DFT results

Cu2CdSnTe2S2 (#42) | r2SCAN+rVV10 | average volume per atom 25.1 Å^3/atom